DFT results

[harmonic transition-state theory on r²SCAN+rVV10//rev-vdW-DF2] elementary step CCHC* + * → CHC* + C* on Ir(211) (remark: the same calculation in rev-vdW-DF2 missed its lab check on barriers): 200 °C forward rate constant, log10(k/s⁻¹) = -0.1, 300 °C forward rate constant, log10(k/s⁻¹) = 2.2, 400 °C forward rate constant, log10(k/s⁻¹) = 3.9, log₁₀(k_−1/s⁻¹), reverse step, per site with θ = 1 for each reacting adsorbate, T = 300 °C = -3.0
[PBEsol ΔSCF on r²SCAN+rVV10 geometries] α-cristobalite SiO2(101) with 4.9 single silanols per nm², C atom (in a molecule with no bond to the surface; bonded to 3 H and C; one of 2 alike) of intact adsorbed 3-hexyne, coverage 0.61 per nm² (remark: its lab check passed, but had no case like this): C 1s BE (vs. E_vac of the adsorbate-free surface, one-point calibration to experiment) = 290.11 eV
[r2SCAN meta-GGA] a-InGaZnO4 (cooling rate 3 K/ps), O atom (bonded to 1 In and 3 Zn; 3.86 Å from the defect) at interstitial H (charge -1; as H on metal; nearest metals In at 1.9 Å, Zn at 1.9 Å, Zn at 2.5 Å, In at 3.2 Å and In at 3.3 Å) (remark: not checked against measurements; a learned potential made the glass; usually not the lowest form at this charge; includes a lasting rearrangement of the glass; without the cell's charged background, about 0.2 eV higher per unit of positive charge; with the core hole its sign may differ): initial-state contribution to the O 1s binding energy shift from the average over O atoms in the defect-free film = -0.09 eV, initial-state O 1s core-level binding energy shift relative to the same atom in the defect-free structure = -0.04 eV
[rev-vdW-DF2//r²SCAN+rVV10] bare Ru(0001) surface, reaction HfCp(OMe)3 → C8H13HfO3* + H* (by C-H scission; HfCp(OMe)3 = (cyclopentadienyl)trimethoxohafnium), 1.01 nm² periodic slab model (remark: not checked against measurements): adsorbed-product state energy with respect to the isolated reactants = -2.43 eV